formula, symmetry, case, functional, remark, formation energy change ΔE_form at the VBM for defect charge -2 and a +1.5% hydrostatic change in cell volume [meV], "change in defect formation energy at +2% biaxial strain in the (001) plane, most favorable orientation, charge state -2, Fermi level at the VBM [meV]"
zincblende zinc selenide, F-43m, "zinc–selenium divacancy, lowest formation energy configuration for each q", hybrid DFT (HSE06), a charge isn't stable at this strain; not checked against measurements, 206, 13